Simulation summary

| crystal | case | functional | remark | kt² [%] |
|---|---|---|---|---|
| AlN (wurtzite), Er content 25% of cation sites | stress-free, one quasi-random Al36Er12N48 cell | r2SCAN meta-GGA | the same calculation in r2SCAN+rVV10 missed its lab check | 11.1 |
| wurtzite GaN with Dy on 33.3% of the cation sites | stress-free, one quasi-random Ga32Dy16N48 cell | GGA-PBEsol | not checked against measurements | 9.7 |
| wurtzite Zn0.67Mg0.33O with Sn on 4.17% of the cation sites and compensating vacancies on 4.17% of the cation sites | stress-free, one quasi-random Zn28Mg16Sn2O48 cell | r2SCAN meta-GGA | not checked against measurements; functionals disagree widely | 33.1 |
| GaN (wurtzite), Yb content 4.17% of cation sites | stress-free, one quasi-random Ga46Yb2N48 cell | DFT-LDA | not checked against measurements | 2.2 |
| Al0.67Sc0.33N (wurtzite), Gd content 8.33% of cation sites | stress-free, one quasi-random Al28Sc16Gd4N48 cell | GGA-PBEsol | the same calculation in r2SCAN+rVV10 missed its lab check | 23.1 |
| Ga0.75Sc0.25N (wurtzite), Al content 8.33% of cation sites | stress-free, one quasi-random Ga32Sc12Al4N48 cell | r2SCAN+rVV10 | not checked against measurements | 8.0 |
| GaN (wurtzite), Lu content 8.33% of cation sites | (0001) film at +2% biaxial strain, one quasi-random Ga44Lu4N48 cell | DFT-LDA | not checked against measurements | 5.9 |
| AlN (wurtzite), Ga content 83.3% of cation sites | stress-free, one quasi-random Ga40Al8N48 cell | r2SCAN meta-GGA | the same calculation in r2SCAN+rVV10 missed its lab check | 1.8 |
| wurtzite AlN with Ga on 16.7% of the cation sites and Y on 16.7% of the cation sites | stress-free, one quasi-random Al32Ga8Y8N48 cell | r2SCAN+rVV10 | this method missed its lab check | 8.5 |
| Hf-doped wurtzite ZnO with Hf on 4.17% of cation sites and charge-compensating vacancies on 4.17% of cation sites | stress-free, one quasi-random Zn44Hf2O48 cell | HSE06 hybrid DFT | not checked against measurements | 3.7 |
| wurtzite AlN with In on 16.7% of the cation sites, with the dopants confined to every second basal plane | stress-free, Al40In8N48 cell | DFT-LDA | the same calculation in r2SCAN+rVV10 missed its lab check | 5.9 |
| vacancy-compensated Mg-doped wurtzite Al0.67Sc0.33N (Mg on 18.8% of cation sites, vacancies on 6.25% of N sites) | stress-free, one quasi-random Al23Sc16Mg9N45 cell | HSE06 hybrid DFT | the same calculation in r2SCAN+rVV10 missed its lab check | 39.7 |
| wurtzite AlN with Ga on 4.17% of the cation sites and Y on 4.17% of the cation sites | stress-free, one quasi-random Al44Ga2Y2N48 cell | GGA-PBEsol | the same calculation in r2SCAN+rVV10 missed its lab check | 8.0 |
| Zn0.67Mg0.33O (wurtzite), Be content 16.7% of cation sites | stress-free, one quasi-random Zn24Mg16Be8O48 cell | HSE06 hybrid DFT | not checked against measurements | 9.4 |
| Zr-doped wurtzite AlN with Zr on 18.8% of cation sites and charge-compensating vacancies on 6.25% of cation sites | stress-free, one quasi-random Al36Zr9N48 cell | DFT-LDA | the same calculation in r2SCAN+rVV10 missed its lab check | 12.0 |
| AlN (wurtzite), Er content 50% of cation sites | stress-free, one quasi-random Al24Er24N48 cell | HSE06 hybrid DFT | the same calculation in r2SCAN+rVV10 missed its lab check | 23.0 |